Calculated properties

crystal & space group & theory & remark & result \\
\hline
silver antimony disulfide & Pnma, orthorhombic & r2SCAN meta-GGA & - & effective hole mass for density of states calculations 4.5 m0; VB effective density of states at 300 K 2.4e+20 cm⁻³; VB1–VB2 splitting 0.00 eV \\
HfCoGe & Pnma, orthorhombic & r2SCAN meta-GGA & - & asymptotic Curie temperature 297 K \\
Y2MnFe2 & Pmmn, orthorhombic & r2SCAN meta-GGA & - & density of electronic states at εF 0.71 per eV per atom \\
Mg2Ir5CuB2 & P4/mbm, tetragonal & r2SCAN meta-GGA & - & density of electronic states at εF 0.38 per eV per atom \\
MgMn4Ta4Nb4O24 & P1 & r2SCAN+U & - & shear modulus of elasticity 61.4 GPa; Young's modulus 161 GPa; Poisson's ratio σ 0.31; volumetric mass density 6.52 g/cm^3; bulk modulus B 138 GPa; universal anisotropy index A^U 0.36 \\
LaRuRhSi2 & I-4m2, tetragonal & r2SCAN meta-GGA & - & shortest Rh–Si distance 2.39 angstrom; shortest Ru–Si distance 2.39 angstrom; shortest La–Si distance 3.26 angstrom \\
MgFeSn4 & I4/mcm & r2SCAN meta-GGA & - & Fe spin moment magnitude (with SOC) 2.45 μB \\
CsW(PO4)2 & C2/m, monoclinic & r2SCAN+U & - & ΔE to next VB (same spin) 1.27 eV \\
Mo6AlSn & Pm-3 & r2SCAN meta-GGA & - & L* value 82; CIELAB red-green coordinate a* -1; CIELAB b* (+ yellow, − blue) 2; CIELAB chroma C* 3 \\
MnNi14Sb & P4/mmm, tetragonal & r2SCAN meta-GGA & - & occupation n_5p per Sb atom 3.7; barycentre of the filled part of the Sb 5p band referenced to the Fermi energy -5.63 eV \\
SrCo6As4 & P-6m2 & r2SCAN meta-GGA & - & density of electronic states at εF 0.57 per eV per atom \\
Y2IrAuGa4 & Amm2 & r2SCAN meta-GGA & - & density of electronic states at εF 0.35 per eV per atom \\
SrAg4Bi2 & R-3m, rhombohedral & r2SCAN meta-GGA & - & calculated energy band gap 0.00 eV \\
Ca3Mg4Rh4 & Immm, orthorhombic & r2SCAN meta-GGA & - & wavelength of the dip in R(λ) 480 nm; reflectance at the dip minimum 53 % \\
LaYSc2 & Fm-3m, cubic & r2SCAN meta-GGA & - & lanthanum 5d density of states at the Fermi energy per eV per lanthanum atom 0.94; lanthanum 4f density of states at the Fermi energy per eV per lanthanum atom 0.18; yttrium 4d density of states at the Fermi energy per eV per yttrium atom 0.95; scandium 3d density of states at the Fermi energy per eV per scandium atom 1.00 \\
RbSCl3 & P-1, triclinic & HSE06 hybrid DFT & - & calculated direct band gap 3.49 eV; calculated band gap with SOC 3.40 eV \\
Y2Rh4Ga5 & Fmmm, orthorhombic & r2SCAN meta-GGA & - & occupation n_4d per Y atom 1.9; barycentre of the filled part of the Y 4d band referenced to the Fermi energy -2.24 eV; occupation n_4d per Rh atom 8.4; barycentre of the filled part of the Rh 4d band referenced to the Fermi energy -2.54 eV; occupation n_4s per Ga atom 1.1; barycentre of the filled part of the Ga 4s band referenced to the Fermi energy -7.16 eV \\
IrPtGe2 & Pmc2_1, orthorhombic & r2SCAN meta-GGA & - & electronic density of states N(EF) with SO coupling 0.15 per eV per atom \\
Ba3YPd2O9 & P6_3/mmc, hexagonal & r2SCAN meta-GGA & - & average palladium spin moment with its induced spin polarisation included 0.46 μB \\
CdV2(P2O7)2 & P-1, triclinic & r2SCAN+U & - & density-of-states mass of conduction electrons 14 m0; effective conduction band density of states (300 K) 1.3e+21 cm⁻³; energy offset of the next same-spin conduction band 0.30 eV; energy offset to the CBM of the other spin channel 1.06 eV; effective hole mass 5.5 m0; effective hole mass for density of states calculations 2.8 m0 \\
Ba6TeS4 & Cmcm & r2SCAN+rVV10 & metallic, and in good metals electrons carry most of the heat & B/G ratio 2.05; longitudinal wave velocity 3.65 km/s; transverse acoustic velocity 1.98 km/s; Debye velocity 2.21 km/s; Debye temperature 200 K; minimum lattice thermal conductivity 0.39 W/(m·K) \\
potassium erbium bis(sulfate) & P2_1/c, monoclinic & r2SCAN meta-GGA & - & V/N 13.1 Å3/atom \\
CaY5Zn6 & Cmmm, orthorhombic & r2SCAN meta-GGA & - & worst-axis resistivity scaling figure of merit ρ0 × λ 18.9 ×10⁻¹⁶ Ω m² \\
Mg4Ag5In & P4/mmm, tetragonal & r2SCAN meta-GGA & - & ΔHf -0.18 eV atom⁻¹ \\